At the HSE06 level, TlLaBr (P3̄m1) shows a theoretical smallest direct gap of 1.36 eV, a theoretical band gap with SOC of 0.45 eV and a theoretical smallest direct gap including spin–orbit coupling (SOC) of 0.97 eV.